At the detailed balance with unit sticking on optB88-vdW//rev-vdW-DF2 level, AlCl2I adsorbed on Al/Cu-terminated η2-CuAl(001) (axes b < c < a) (remark: the same calculation in rev-vdW-DF2 missed its lab check on binding energies) shows a log₁₀ of the desorption rate coefficient in s⁻¹ at 200 °C of -7.2, a log₁₀ of the desorption rate coefficient in s⁻¹ at 300 °C of -2.9 and a log₁₀ of the desorption rate coefficient in s⁻¹ at 400 °C of 0.0.

At the detailed balance with unit sticking on r2SCAN+rVV10//rev-vdW-DF2 level, Al(CH3O)I2 adsorbed on the ZrAl3(110) surface, D0₂₃ structure, Al-terminated (remark: the same calculation in rev-vdW-DF2 missed its lab check on binding energies) shows a log₁₀ of the desorption rate coefficient in s⁻¹ at 200 °C of -14.9, a log₁₀ of the desorption rate coefficient in s⁻¹ at 300 °C of -9.1 and a log₁₀ of the desorption rate coefficient in s⁻¹ at 400 °C of -5.1.

According to detailed balance with unit sticking on rev-vdW-DF2, Hacac adsorbed on Al-terminated Ni2Al3(10-11) (Hacac: acetylacetone (enol)) (remark: this method missed its lab check on binding energies) has a log₁₀ of the desorption rate coefficient in s⁻¹ at 200 °C of -10.0, a log₁₀ of the desorption rate coefficient in s⁻¹ at 300 °C of -4.9 and a log₁₀ of the desorption rate coefficient in s⁻¹ at 400 °C of -1.3.

At the detailed balance with unit sticking on RPBE//rev-vdW-DF2 level, Al(CH3CH(CH2)CH3)2F adsorbed on Al-terminated NiAl(100) (remark: the same calculation in rev-vdW-DF2 missed its lab check on binding energies; some starts fell apart, so it may be short-lived) shows a log₁₀ of the desorption rate coefficient in s⁻¹ at 200 °C of 8.6, a log₁₀ of the desorption rate coefficient in s⁻¹ at 300 °C of 10.4 and a log₁₀ of the desorption rate coefficient in s⁻¹ at 400 °C of 11.6.

At the detailed balance with unit sticking on r2SCAN+rVV10//rev-vdW-DF2 level, Al(CH3)2Cp adsorbed on Al/Ru-terminated RuAl(110) (remark: the same calculation in rev-vdW-DF2 missed its lab check on binding energies; an adsorbate's ring lies on the surface, and has nearly left its metal; some starts fell apart, so it may be short-lived; the slab's lower magnetic state isn't used) shows a log₁₀ of the desorption rate coefficient in s⁻¹ at 200 °C of -16.0, a log₁₀ of the desorption rate coefficient in s⁻¹ at 300 °C of -9.6 and a log₁₀ of the desorption rate coefficient in s⁻¹ at 400 °C of -5.2.

According to detailed balance with unit sticking on rev-vdW-DF2, CF4 on Ir(100) (remark: this method missed its lab check on binding energies) has a log₁₀ of the desorption rate coefficient in s⁻¹ at 200 °C of 13.4, a log₁₀ of the desorption rate coefficient in s⁻¹ at 300 °C of 13.5 and a log₁₀ of the desorption rate coefficient in s⁻¹ at 400 °C of 13.5.

At the detailed balance with unit sticking on r2SCAN+rVV10//rev-vdW-DF2 level, SiHBr3 adsorbed on Si-terminated Mo5Si3(110) (remark: the same calculation in rev-vdW-DF2 missed its lab check on binding energies) shows a log₁₀ of the desorption rate coefficient in s⁻¹ at 200 °C of 11.3, a log₁₀ of the desorption rate coefficient in s⁻¹ at 300 °C of 12.2 and a log₁₀ of the desorption rate coefficient in s⁻¹ at 400 °C of 12.7.

At the detailed balance with unit sticking on optB88-vdW//rev-vdW-DF2 level, Al(CH3)3 on Rh(100) (remark: the same calculation in rev-vdW-DF2 missed its lab check on binding energies) shows a log₁₀ of the desorption rate coefficient in s⁻¹ at 200 °C of -3.7, a log₁₀ of the desorption rate coefficient in s⁻¹ at 300 °C of 0.3 and a log₁₀ of the desorption rate coefficient in s⁻¹ at 400 °C of 3.0.

At the detailed balance with unit sticking on optB88-vdW//rev-vdW-DF2 level, SiCl2F2 on the mixed silicon/titanium-terminated Ti5Si3 (0001) surface (remark: the same calculation in rev-vdW-DF2 missed its lab check on binding energies; the program warned about an electronic state) shows a log₁₀ of the desorption rate coefficient in s⁻¹ at 200 °C of -5.8, a log₁₀ of the desorption rate coefficient in s⁻¹ at 300 °C of -1.9 and a log₁₀ of the desorption rate coefficient in s⁻¹ at 400 °C of 0.8.